| Formula | Space group | System | Method | Remark | Activation energy of diffusion at a fixed vacancy concentration [eV] |
|---|---|---|---|---|---|
| TiSi | Pnma | Li migration by the vacancy mechanism, on Si's site, paired with a vacancy of Si, axes b < c < a | optB86b-vdW on r2SCAN geometries | the same calculation in r2SCAN missed its lab check | 2.34 |
| V2N (divanadium nitride) | P-31m | Zr diffusion by exchange with a vacancy, substituting for V, as a complex with a vacant V site | DFT (r2SCAN) | this method missed its lab check | 2.31 |
| Mo2C (dimolybdenum carbide) | Pbcn | In diffusion by exchange with a vacancy, substituting for Mo, with an Mo vacancy partner, cell setting a < c < b | RPBE on r2SCAN geometries | the same calculation in r2SCAN missed its lab check | 2.41 |
| TaSi2 (tantalum disilicide) | P6_222 | Y diffusion by exchange with a vacancy, on the Ta sublattice, in a pair with one Ta vacancy | PBEsol on r2SCAN geometries | the same calculation in r2SCAN missed its lab check; an upper bound | 5.56 |
| NbAl3 | I4/mmm | Co migration by the vacancy mechanism, on Al's site, paired with a vacancy of Al | PBEsol on r2SCAN geometries | the same calculation in r2SCAN missed its lab check | 1.43 |
| Ta2C (tantalum hemicarbide) | P-3m1 | Sb diffusion by exchange with a vacancy, on the Ta sublattice, in a pair with one Ta vacancy | PBEsol on r2SCAN geometries | the same calculation in r2SCAN missed its lab check | 3.12 |
| RuTi | Pm-3m | Y migration by the vacancy mechanism, starting from Y on Ru's site and a vacancy of Ru, whose lowest pair has Y moved to Ti's site | DFT (r2SCAN) | this method missed its lab check; a structure wasn't relaxed in its final electronic state; may not be converged with the cell's size; an upper bound | 3.16 |
| Mo3Si (trimolybdenum silicide) | Pm-3n | Ag diffusion by exchange with a vacancy, on the Mo sublattice, in a pair with one Mo vacancy | PBEsol on r2SCAN geometries | the same calculation in r2SCAN missed its lab check; an upper bound | 1.89 |
| IrSi (iridium monosilicide) | Pnma | Pd diffusion by exchange with a vacancy, substitutional on the Ir site, paired with an Ir vacancy, b < a < c setting | optB86b-vdW on r2SCAN geometries | the same calculation in r2SCAN missed its lab check; an upper bound | 2.88 |
| TiB2 (titanium diboride) | P6/mmm | Pt diffusion by exchange with a vacancy, on the Ti sublattice, in a pair with one Ti vacancy | DFT (r2SCAN) | this method missed its lab check; may not be converged with the cell's size | 4.59 |
| MoC (molybdenum monocarbide) | P-6m2 | Cr diffusion by exchange with a vacancy, on the Mo sublattice, in a pair with one Mo vacancy | DFT (r2SCAN) | this method missed its lab check | 2.88 |